HSE06@PBE run on anatase HfO₂ (I4₁/amd, No. 141) finished: calculated band gap = 6.29 eV [measured: HfO2 (phase not stated): band gap 6.0 eV]
r²SCAN run on rhombohedral Mg₂ScNi₉ (R3̄m, No. 166) finished: net magnetic moment = 0.23 μB per atom
GGA-PBEsol run on In2Ga3Al3As8 (P3m1), P3m1 order with 20% unlike pairs finished: calculated band gap = 0.27 eV
BEEF-vdW run on trigonal Sn₃Pt₂Te₁₀ (P3̄m1, No. 164) finished: density of states within about 0.4 eV of the Fermi level = 0.423 states/eV per atom
GGA-PBEsol run on Hf2Ni4ZnGa (P-3m1) finished: density of states within about 0.2 eV of the Fermi level = 0.638 states/eV per atom
MACE-MPA-0 (machine-learned potential) run on tetragonal SrTa₇O₉ (P4/mmm, No. 123) finished: elastic constant C44 = 83.16 GPa, Poisson's ratio (Hill average) = 0.311, longitudinal speed of sound in a polycrystal = 5.266 km/s, transverse speed of sound in a polycrystal = 2.760 km/s, elastic Debye temperature = 390.7 K
r²SCAN run on tetragonal Zr₈NiPtGa₂ (P422, No. 89) finished: volume = 19.9 Å³ per atom
GGA-PBEsol run on rhombohedral In₃Ga₄Sb₄As₃ (R3m, No. 160) finished: volume = 28.5 Å³ per atom
LDA run on trigonal CsRbPdC₂ (P3m1, No. 156) finished: mean electron effective mass = 0.48 electron masses
PET-OMat-S (machine-learned potential) run on Mg4PdAu2 (R-3m) finished: formation energy = -0.60 eV per atom
GGA-PBEsol run on tetragonal La₄Ga₂O (I4/mmm, No. 139) finished: density of states within about 0.2 eV of the Fermi level = 0.899 states/eV per atom, shear modulus (Hill average) = 19.77 GPa, Young's modulus (Hill average) = 53.54 GPa, elastic constant C11 = 123.1 GPa, elastic constant C12 = 33.83 GPa, elastic constant C13 = 42.79 GPa
HSE run on Ta2O5 (C2/m), at 3 GPa finished: calculated band gap = 3.54 eV [measured: Ta2O5 (phase not stated) at ambient pressure: band gap 4.2 eV (300 K)]
MACE-MPA-0 (machine-learned potential) run on tetragonal Mn₅In₂Al (I4/mmm, No. 139) (remark: doubtful: it relaxed to a cell whose proportions differ from the given one's by over 8%) finished: shear modulus (Hill average) = 51.01 GPa, Young's modulus (Hill average) = 131.4 GPa, elastic constant C11 = 173.4 GPa, elastic constant C12 = 42.05 GPa, elastic constant C13 = 92.31 GPa, elastic constant C33 = 131.7 GPa
r²SCAN run on tetragonal ordered Zn₀.₅Cd₀.₅Te (P4̄m2, No. 115), +3% axial strain in the [110] direction finished: mean electron effective mass = 0.10 electron masses
LDA run on trigonal MoVGaC (P3̄m1, No. 164) (remark: doubtful: it includes the strain energy of another functional's geometry) finished: formation energy = -0.37 eV per atom
PET-OMAD-S (machine-learned potential) run on Rb2TlCl5 (I4mm) finished: formation energy = -1.38 eV per atom
GGA-PBEsol run on Cu2HgSiSeTe3 (Cc) finished: formation energy = -0.05 eV per atom
PET-MAD-S 1.6 (machine-learned potential) run on rhombohedral Li₆MoO₆ (R3̄, No. 148) finished: bulk modulus = 75 GPa
HISS run on CdLa2MnO6 (R3), R3 order with 71% unlike pairs finished: largest spin moment on one atom = 2.829 μB
r²SCAN run on hexagonal MgY₂SnO₆ (P6̄m2, No. 187) finished: hole mass (harmonic mean over directions) = 1.832 m_e
GW (G0W0@HSE06) run on orthorhombic Ag₂ZnSnS₄ (Ama2, No. 40) finished: calculated smallest direct gap = 1.234 eV
MS0 run on tetragonal Zr₇Mo (P4/mmm, No. 123) finished: density of states within about 0.2 eV of the Fermi level = 1.491 states/eV per atom
HSE06+D3 run on monoclinic GeSn₂S₄Se₂ (C2/m, No. 12), same cell size and shape as HfSn₂S₄Se₂ finished: calculated band gap = 1.53 eV
r²SCAN run on tetragonal ThCuNO (P4/nmm, No. 129) finished: formation energy = -1.76 eV per atom